Computed values

## tetragonal AuCrPd₂ (P4/mmm)
PBEsol+DMFT results
largest paramagnetic-state d-shell local moment at long times: 4.304 Bohr magnetons
largest instantaneous d-electron local moment: 4.397 Bohr magnetons

## Ag2NiGaF8 (Cmmm)
r2SCAN results
DOS near E_F (about ±0.4 eV): 0.320 states/eV per atom
spin polarization near the Fermi level: 50.39 %
largest atomic spin magnetic moment: 1.542 Bohr magnetons

## orthorhombic AlCu₃Ti₂ (Cmmm)
PET-OMat-S (machine-learned potential) results
G_Hill: 39.62 GPa
polycrystalline Young's modulus (Hill): 107.2 GPa
ν_H: 0.353
longitudinal wave velocity of the polycrystalline aggregate: 5.332 km s⁻¹
transverse wave speed c_T in a polycrystalline solid: 2.540 km s⁻¹
θ_D from elastic constants: 351.9 K

## tetragonal In₄SbSe₃ (I4/mmm)
PBEsol results
C33: 126.0 GPa
C44: 19.02 GPa
ν_H: 0.307
longitudinal wave velocity of the polycrystalline aggregate: 3.740 km s⁻¹
transverse wave speed c_T in a polycrystalline solid: 1.975 km s⁻¹
θ_D from elastic constants: 224.4 K

## monoclinic Bi₃InTe₆ (Cm), Ge_Bi defect (site 3 of 3), 1/9 substitution
MS0 results
remark: doubtful: it includes the strain energy of another functional's geometry
substitution energy E_sub: 0.8 eV

## orthorhombic AgS₃Ta (Cmcm)
OFR2 results
DOS near E_F (about ±0.4 eV): 0.053 states/eV per atom

## tetragonal Ga₃Ir₂Pd (P4/mmm), (110) slab, d_slab = 6.2 Å
r²SCAN+D3(BJ)+SOC results
surface energy per unit area: 1.9 J/m^2

## β-diuranium trinitride, (0001) slab, d_slab = 5.7 Å
HSEsol results
total magnetic moment per atom: 0.6 μB per atom

## wurtzite AlAs (P63mc)
HSE06 results
computed maximum bandgap in the neighbourhood of the Fermi energy: 2.447 eV
computed highest occupied to lowest unoccupied eigenvalue gap: 2.447 eV
experimental value: AlAs (F-43m): band gap = 2.13 eV (indirect)

## Y2RhAl4Ge2 (I4/mmm), (100) surface, 6.2 Å film
N12 results
DOS near E_F (about ±0.2 eV): 0.494 states/eV per atom

## TaMoCuAl8 (Cm), neutral Mo-on-Al antisite (next to 7 Al, 3 Cu and 2 Mo), 33-atom cell, from the pure elements
SG4 results
remark: doubtful: it includes the strain energy of another functional's geometry
defect formation enthalpy ΔH_f: 1.0 eV

## trigonal Cd₂MgSe₂Te (P3m1), (112̄0) slab, d_slab = 6.6 Å
WC results
E_vac − E_CBM: 3.7 eV

## CuTi4InSe8 (I-4m2), neutral Se vacancy (next to 1 Cu and 3 Ti), 28-atom cell, from the pure elements
BEEF-vdW results
remark: doubtful: it includes the strain energy of another functional's geometry
defect formation enthalpy ΔH_f: 2.7 eV

## monoclinic ordered Cd₀.₆Hg₀.₄Te (Cm), Te_Hg× defect (site 2 of 2), 30-atom supercell, elemental reference states
r2SCAN results
defect formation enthalpy ΔH_f: 1.7 eV

## SrGaSi (I41md), Na substituting for Sr, 1 in 10
rev-vdW-DF2 results
remark: doubtful: it includes the strain energy of another functional's geometry
substitution energy E_sub: 1.7 eV

## monoclinic ZnSe (zinc(II) selenide) (Cm), Mg_Zn defect (site 3 of 6), 1/18 substitution
r²SCAN+D3(BJ) results
computed maximum bandgap in the neighbourhood of the Fermi energy: 2.006 eV
computed highest occupied to lowest unoccupied eigenvalue gap: 2.006 eV
experimental value: undoped ZnSe (F-43m): band gap = 2.6 eV (0 K)

## trigonal As₂SSc₃ (P3̄m1), (101̄0) slab, d_slab = 9.8 Å
optPBE-vdW results
vacuum work function: 4.1 eV

## orthorhombic HfMo₃Si₈Ti₄ (Pmm2)
r²SCAN+D3(BJ) results
DOS near E_F (about ±0.4 eV): 0.515 states/eV per atom

## tetragonal AlGaSe₄Sr (P4/nbm), (101) slab, d_slab = 12.0 Å
r2SCAN results
ionization energy: 6.0 eV

## hexagonal CsS₂Sc (P6₃/mmc), (112̄0) slab, d_slab = 9.6 Å
r²SCAN+rVV10 results
ionization energy: 4.2 eV

## rhombohedral Br₆Li₂SbTl (R3̄), Te_Br defect, 1/18 substitution
PBEsol results
M_tot per cell: 1 Bohr magnetons
largest atomic spin magnetic moment: 0.418 Bohr magnetons

## monoclinic Se₄Tl₄Zr (C2/m), sheet, 1-layer slab
r²SCAN+rVV10 results
formation energy from the elements: -0.7 eV/atom

## B11 AgTi (P4/nmm), (101) slab, d_slab = 5.4 Å
HSE06 results
remark: doubtful
DOS near E_F (about ±0.2 eV): 0.889 states/eV per atom

## rhombohedral Ag₃Mn₃Se₈V (R3̄m), Va_Se× defect (6-fold site), 30-atom supercell
PBEsol results
DOS near E_F (about ±0.4 eV): 0.482 states/eV per atom
spin polarization near the Fermi level: 46.25 %
M_tot per cell: 25.98 Bohr magnetons
largest atomic spin magnetic moment: 3.760 Bohr magnetons

## trigonal As₄Cu₂Mg₂Sr₃ (P3̄m1), Sc_Mg defect, 1/8 substitution
PBEsol results
substitution energy E_sub: -0.2 eV

## tetragonal Al₂TiV (P4/mmm), (110) slab, d_slab = 9.6 Å
HSE06 results
remark: doubtful: it includes the strain energy of another functional's geometry
surface energy per unit area: 1.9 J/m^2

## Ba4Nb3O10 (I4/mmm), neutral O vacancy (site 2 of 4), 34-atom cell
r2SCAN results
avg. 1NN radial relaxation around the defect (+ outward, − inward): 0.030 Å
maximum host-atom displacement: 0.036 Å

## tetragonal Hf₂MnRh (P4/mmm), (110) slab, d_slab = 4.5 Å
PBEsol+DMFT results
computed band gap: 0.0 eV

## trigonal BeSe₂TeZn₂ (P3m1), Va_Zn× defect (next to 4 Se), 24-atom supercell, elemental reference states
TM results
remark: doubtful: it includes the strain energy of another functional's geometry
defect formation enthalpy ΔH_f: 2.7 eV

## tetragonal PRuSr (P4/nmm)
PBEsol results
bulk modulus: 44 GPa

## cubic Ca₂NF (calcium nitride fluoride) (Fd3̄m), (001) slab, d_slab = 9.9 Å
N12 results
E_vac − E_CBM: 1.3 eV

## triclinic Au₂Bi₂Ge (P1̄)
r2SCAN results
remark: without LO-TO splitting
ω_max(Γ): 174 cm^-1